At the DFT-LDA level, TaMoS3Se in P3m1 shows a N(E) within ~0.4 eV of EF of 0.358 states/eV per atom.
At the RPBE level, ordered Ba0.5Ca0.5RuO3 in No. 225 shows a N(E) within ~0.4 eV of EF of 0.550 states/eV per atom, a near-EF spin polarization of -2.60 % and a highest spin moment of any atom of 1.102 μB.